| Formula | Symmetry | System | Method | Combined contribution of all nitrogen atoms to the net spin magnetisation [electrons] | Combined contribution of all oxygen atoms to the net spin magnetisation [electrons] | Combined contribution of all yttrium atoms to the net spin magnetisation [electrons] |
|---|---|---|---|---|---|---|
| cubic Y2O3 | Ia-3 | N on O's site next to a vacancy of O, charge 0, spin 1/2, about C1 symmetry | HSE06 | 0.03 | 0.23 | 0.73 |